Computed values

Na2Au2ThTe4 (C2/m)
functional: r2SCAN+rVV10
electron effective mass m*: 0.49 m0

Mg₂Cu₂AgZn₅ (P4/mbm)
functional: r²SCAN
volume per atom: 15.2 Å3/atom

D019 Co₃Pt
functional: r²SCAN
volume per atom: 12.0 Å3/atom

KSrFeF₆ (P312)
functional: HSE
calculated Eg (direct): 5.51 eV